Calculated properties

When Cu3AgBr4 (No. 215) is calculated with r2SCAN+D3(BJ) (remark: doubtful: it includes the strain energy of another functional's geometry), the energy relative to the composition-weighted average of CuBr and AgBr in their F-43m forms is 9.937 meV per atom.